With PBEsol, we obtain for LiZrAsO₅ (space group C2/c) an average electron effective mass of 0.64 m_e.

With PBEsol, we obtain for LiScTe₂ (space group P3m1) an average electron effective mass of 0.66 m_e.

Calculations on Pb₃Zn₃Te₄Se₂ (space group P1) with LDA (remark: doubtful) yield an average electron effective mass of 0.27 m_e.

With HISS, we obtain for Mg2Sc2MoWO8 (space group C2/m) (remark: not the ground state) an average electron effective mass of 0.63 m_e.

Calculations on K₃NaO₂ (space group P4̄m2) with r2SCAN yield an average electron effective mass of 0.41 m_e.

Calculations on ZnCdTi₄O₁₀ (space group Amm2) with HSEsol (remark: doubtful) yield an average electron effective mass of 1.41 m_e.

With r2SCAN, we obtain for Ba₄BiSbO₈ (space group Cmmm) an average electron effective mass of 0.51 m_e.

With r²SCAN+D4, we obtain for LiCdInSe3 (space group Cm) an average electron effective mass of 0.18 m_e.